First-principles data

| crystal | space group | method | result |
|---|---|---|---|
| CoMgF5 | #15 | r²SCAN+U | elastic constant (C11) 196 GPa; elastic constant (C12) 25.5 GPa; elastic constant (C13) 60.0 GPa; elastic constant (C22) 191 GPa; elastic constant (C23) 57.6 GPa; elastic constant (C33) 139 GPa |
| EuGeSbO6 | P312 | HSE06 | calculated band gap 3.32 eV |
| InLa5Te8 | #82 | r²SCAN+rVV10 shifted to the HSE06 gap | calculated onset above band gap 0.60 eV; onset of direct absorption at 10 per μm 1.85 eV; direct absorption at 589 nm 8.3 per μm; efficiency of an ideal solar cell 0.5 μm thick by direct absorption 17.7 % |
| TiMgGd2O6 | #14 | r2SCAN | electrons per atom (filled shells, O 2p) 5.0; band centre from the valence band top (filled shells, O 2p) -1.82 eV |
| Mn3O4 | #57 | r²SCAN+U | mean Bader charge (Mn) 1.72 e; mean Bader charge (O) -1.29 e |
| Sc2Co3 | Immm | r2SCAN | formation energy -0.22 eV per atom |
| C12H14N4O6Zn | #2 | r²SCAN+rVV10 | mean Bader basin volume (Zn) 9.1 Å³; mean Bader basin volume (C) 8.3 Å³; mean Bader basin volume (O) 16.3 Å³; mean Bader basin volume (N) 14.4 Å³; mean Bader basin volume (H) 5.0 Å³ |
| Sc3Y2Si4 | #62 | r2SCAN | electrons per atom (filled shells, Y 4d) 2.2; band centre from the Fermi level (filled shells, Y 4d) -2.31 eV; electrons per atom (filled shells, Sc 3d) 1.9; band centre from the Fermi level (filled shells, Sc 3d) -1.85 eV; electrons per atom (filled shells, Si 3p) 3.2; band centre from the Fermi level (filled shells, Si 3p) -2.61 eV |